r²SCAN+rVV10 predicts that tetragonal Ti$_{4}$Al$_{3}$Bi [P4/nmm] has a modulus of rigidity (G) of 39 GPa and a Young modulus of 98 GPa.
r²SCAN+rVV10 predicts that tetragonal Cs$_{2}$Zn$_{5}$Te$_{6}$ [P$\bar{4}$m2] has a modulus of rigidity (G) of 19 GPa and a Young modulus of 48 GPa.
r²SCAN+rVV10 predicts that In2S3 [I41/amd] has a modulus of rigidity (G) of 23 GPa and a Young modulus of 60 GPa.
r²SCAN+rVV10 predicts that cubic Sc$_{3}$TaC$_{3}$ [I4$_{1}$32] has a modulus of rigidity (G) of 119 GPa and a Young modulus of 283 GPa.